{"formula": "silicon dioxide (SiO2)", "sg": "#136", "case": "rutile-type structure, uniaxial tension along [001], other stresses relaxed", "xc": "r2SCAN", "remark": "on a k-mesh that may miss the band edges; past the first instability in r2SCAN", "calculated band gap (at 17.5% tensile strain) [eV]": 4.47, "calculated band gap (at 20% tensile strain) [eV]": 4.29, "calculated band gap (at 22.5% tensile strain) [eV]": 4.12, "calculated band gap (at 25% tensile strain) [eV]": 3.96, "calculated band gap (at 27.5% tensile strain) [eV]": 3.76, "calculated band gap (at 30% tensile strain) [eV]": 3.52}